{"formula": "baddeleyite-type hafnia", "case": "silver interstitial, total magnetic moment 0 μB for q = +3 and 1 μB for q = +2", "xc": "HISS + one-dimensional multiphonon theory with HSE06 coupling", "remark": "the host also self-traps holes; the repulsion is overstated; such values missed their lab check badly, and real capture can be far faster", "direct multiphonon capture cross-section at 300 K (hole capture at charge +2) [cm²]": 9.8e-20}